DFT results

Within r²SCAN+rVV10, LiGaGeO4 (space group P4122) is found to have an electron effective mass of 0.35 electron masses.
Within DFT-r2SCAN, tetragonal InSnF3 (space group No. 129) is found to have an electron effective mass of 0.64 electron masses.
Within r²SCAN+rVV10, triclinic TlBiF8 (space group No. 2) is found to have an electron effective mass of 1.13 electron masses.
Within r²SCAN+rVV10, orthorhombic indium(III) arsenate (space group No. 63) is found to have an electron effective mass of 0.31 electron masses.